Calculated properties

tetragonal iridium dioxide in P4_2/mnm, I_{i} defect, under 1 bar of I2, if no compound forms
functional: PBEsol on rescaled r2SCAN geometries
remark: not checked against measurements; the small cell strains the interstitial, raising its energy
log10 of the iodine solubility (atoms per host atom) at 100 °C: -117.0
log10 of the iodine solubility (atoms per host atom) at 400 °C: -67.2
log10 of the iodine solubility (atoms per host atom) at 800 °C: -44.0

orthorhombic titanium monosilicide in Pnma, I_{i} defect, I takes a site of Si and pushes that atom out, under 1 bar each of HI and H2, if no compound forms
functional: r²SCAN
remark: not checked against measurements; the lowest interstitial has a host atom off its site, which may take a high barrier to reach; in the undisturbed crystal it would dissolve less, bind to vacancies much more strongly and perhaps move faster; the small cell strains the interstitial, raising its energy
log10 of the iodine solubility (atoms per host atom) at 100 °C: -119.0
log10 of the iodine solubility (atoms per host atom) at 400 °C: -68.3
log10 of the iodine solubility (atoms per host atom) at 800 °C: -44.7